{"formula": "rhombohedral GaHf2C", "sg": "No. 166", "xc": "PET-MAD-S 1.6 (machine-learned potential)", "elastic constant C44 [GPa]": 73.16, "Voigt-Reuss-Hill Poisson ratio ν_VRH": 0.218, "isotropic aggregate VP [km s⁻¹]": 4.844, "aggregate shear-wave velocity VS [km s⁻¹]": 2.910, "Debye temperature ΘD from the average sound velocity [K]": 378.7}
{"formula": "Ta5MoN6", "sg": "P-6", "xc": "PET-OMAD-S (machine-learned potential)", "elastic constant C44 [GPa]": 195.5, "Voigt-Reuss-Hill Poisson ratio ν_VRH": 0.265, "isotropic aggregate VP [km s⁻¹]": 6.238, "aggregate shear-wave velocity VS [km s⁻¹]": 3.527, "Debye temperature ΘD from the average sound velocity [K]": 523.2}
{"formula": "tetragonal Al2Cu2Pd2TiZr", "sg": "No. 115", "xc": "PET-MAD-S 1.6 (machine-learned potential)", "elastic constant C44 [GPa]": 64.87, "Voigt-Reuss-Hill Poisson ratio ν_VRH": 0.355, "isotropic aggregate VP [km s⁻¹]": 5.286, "aggregate shear-wave velocity VS [km s⁻¹]": 2.507, "Debye temperature ΘD from the average sound velocity [K]": 340.4}
{"formula": "Ti7NbC4", "sg": "R3m", "xc": "MACE-MPA-0 (machine-learned potential)", "elastic constant C44 [GPa]": 49.08, "Voigt-Reuss-Hill Poisson ratio ν_VRH": 0.327, "isotropic aggregate VP [km s⁻¹]": 6.732, "aggregate shear-wave velocity VS [km s⁻¹]": 3.416, "Debye temperature ΘD from the average sound velocity [K]": 479.5}
{"formula": "rhombohedral ordered GeTe0.75Se0.25", "sg": "No. 160", "xc": "DFT-LDA", "elastic constant C44 [GPa]": 49.38, "highest Γ-point phonon frequency of the simulation cell [1/cm]": 151.5, "formation energy referenced to the R3m phases of GeTe and GeSe [meV atom⁻¹]": 16.99, "Voigt-Reuss-Hill Poisson ratio ν_VRH": 0.209, "isotropic aggregate VP [km s⁻¹]": 3.888, "aggregate shear-wave velocity VS [km s⁻¹]": 2.357}
{"formula": "rhombohedral PbSnScLiO6", "sg": "No. 146", "xc": "DFT (PBEsol)", "elastic constant C44 [GPa]": 58.79, "highest Γ-point phonon frequency of the simulation cell [1/cm]": 611.1, "formation energy referenced to the R3 phases of LiScPb2O6 and LiScSn2O6 [meV atom⁻¹]": 3.576, "Voigt-Reuss-Hill Poisson ratio ν_VRH": 0.282, "isotropic aggregate VP [km s⁻¹]": 5.527, "aggregate shear-wave velocity VS [km s⁻¹]": 3.044}
{"formula": "trigonal HfAgRbF6", "sg": "No. 149", "xc": "PET-MAD-S 1.6 (machine-learned potential)", "elastic constant C44 [GPa]": 11.39, "Voigt-Reuss-Hill Poisson ratio ν_VRH": 0.361, "isotropic aggregate VP [km s⁻¹]": 2.782, "aggregate shear-wave velocity VS [km s⁻¹]": 1.296, "Debye temperature ΘD from the average sound velocity [K]": 159.9}
{"formula": "tetragonal In3AgP2Se2", "sg": "No. 115", "xc": "PET-OMAD-S (machine-learned potential)", "elastic constant C44 [GPa]": 30.58, "Voigt-Reuss-Hill Poisson ratio ν_VRH": 0.326, "isotropic aggregate VP [km s⁻¹]": 4.113, "aggregate shear-wave velocity VS [km s⁻¹]": 2.088, "Debye temperature ΘD from the average sound velocity [K]": 234.3}
{"formula": "tetragonal CuRb2KO2", "sg": "No. 139", "xc": "SevenNet-l3i5 (machine-learned potential)", "elastic constant C44 [GPa]": 3.39, "Voigt-Reuss-Hill Poisson ratio ν_VRH": 0.372, "isotropic aggregate VP [km s⁻¹]": 3.431, "aggregate shear-wave velocity VS [km s⁻¹]": 1.550, "Debye temperature ΘD from the average sound velocity [K]": 179.7}
{"formula": "trigonal GeSi4C4Sn", "sg": "No. 156", "xc": "PET-OMat-S (machine-learned potential)", "elastic constant C44 [GPa]": 62.95, "Voigt-Reuss-Hill Poisson ratio ν_VRH": 0.320, "isotropic aggregate VP [km s⁻¹]": 6.989, "aggregate shear-wave velocity VS [km s⁻¹]": 3.594, "Debye temperature ΘD from the average sound velocity [K]": 505.0}
{"formula": "TaV2C2", "sg": "R-3m", "xc": "SevenNet-0 (machine-learned potential)", "elastic constant C44 [GPa]": 90.88, "Voigt-Reuss-Hill Poisson ratio ν_VRH": 0.335, "isotropic aggregate VP [km s⁻¹]": 6.179, "aggregate shear-wave velocity VS [km s⁻¹]": 3.076, "Debye temperature ΘD from the average sound velocity [K]": 457.8}
{"formula": "tetragonal IrLaSiN", "sg": "No. 129", "xc": "MACE-MPA-0 (machine-learned potential)", "elastic constant C44 [GPa]": 61.47, "Voigt-Reuss-Hill Poisson ratio ν_VRH": 0.295, "isotropic aggregate VP [km s⁻¹]": 4.862, "aggregate shear-wave velocity VS [km s⁻¹]": 2.622, "Debye temperature ΘD from the average sound velocity [K]": 340.5}